α-Al2O3 (R-3c), interstitial Rh, charge 0, spin 1/2, about C1 symmetry
functional: PBEsol on HSE06 geometries
integrated spin density summed over all Al sites: -0.01 electrons
integrated spin density summed over all O sites: 0.27 electrons
integrated spin density summed over all Rh sites: 0.74 electrons

wurtzite AlN (P63mc), Sc on Al's site next to a vacancy of Al, charge -2, spin 1/2, about C1 symmetry
functional: r2SCAN on HSE06 geometries
integrated spin density summed over all Al sites: 0.00 electrons
integrated spin density summed over all N sites: 0.99 electrons
integrated spin density summed over all Sc sites: 0.00 electrons